Calculated properties

CeO in Fm-3m, (001) surface, 14.8 Å film by DFT (LDA) => calculated band-gap energy 0.00 eV